Q: What does HSE06-D3(BJ)//r²SCAN+rVV10 give for the etch step (*O)3Si(NH2) + HCl(g) → (*O)2SiCl(NH2) + *OH (HCl breaking the Si-O back bond) on α-cristobalite SiO2(101) with 4.9 single silanols per nm² (1.63 nm² cell) (remark: r2SCAN+rVV10 missed its lab check on barriers)?
A: The activation barrier (from the adsorbed state) is 1.49 eV, the transition-state energy (relative to the separated reactants) is 1.09 eV, the reverse barrier is 0.09 eV and the overall barrier (largest rise from any state to a later one) is 1.49 eV.